DFT results

Task: estimate the rev-vdW-DF2//r2SCAN+rVV10 result for GeH$_4$ adsorbed on a freestanding MoS$_2$ monolayer with one S vacancy per 16 top-layer S sites (molecularly adsorbed at 0.72 per nm²) (remark: not checked against measurements).
Answer: adsorption energy E$_{ads}$ (negative = exothermic) -0.22 eV